When Ag2CuGeSe2Te2 (P1) is calculated with r2SCAN, the electronic DOS in a window of about ±0.4 eV centered on the Fermi energy is 0.328 states/eV per atom.